First-principles data

Calculations on InAl3P2SbAs (space group Cm, no. 8) (under biaxial strain of +1% in the (100) plane) with MN12-SX yield a calculated band gap of 1.30 eV. Calculations on the Mn-Co-Mg compound Mn2CoMg (space group F-43m, no. 216) with RPA@PBEsol (remark: doubtful: it includes the strain energy of another functional's geometry) yield a formation energy of 0.14 eV per atom. Calculations on 4Hb-TaSe2 (space group P63/mmc) with rev-vdW-DF2 yield a density of states within about 0.4 eV of the Fermi level of 0.555 states/eV per atom. Calculations on copper manganese hafnium sulfide (Cu2MnHfS4) (space group I-42m, no. 121) ((010) biaxial strain, ε_∥ = +2%, ε_⊥ = 0) with r2SCAN+rVV10 yield an electron effective mass of 1.19 electron masses. With PET-OMAD-S+D3(BJ) (machine-learned potential), we obtain for beta-vanadium pentoxide (under biaxial strain of +2% in the (001) plane) an energy relative to the unstrained cell of 7.001 meV/atom and a mean in-plane stress, positive in tension of 4.913 GPa. With GFN1-xTB (tight binding), we obtain for In8P7Sb (space group P-4m2, no. 115) (remark: without LO-TO splitting) a highest zone-center phonon of 341 cm⁻¹. With HSE06, we obtain for MgZn2Se2Te (space group P3m1, no. 156) an electron effective mass of 0.15 electron masses. Calculations on In2B2Al3As7 (space group R3m) (-3% biaxial strain in the (0001) plane, other dimensions held) with PBEsol yield a calculated band gap of 0.00 eV.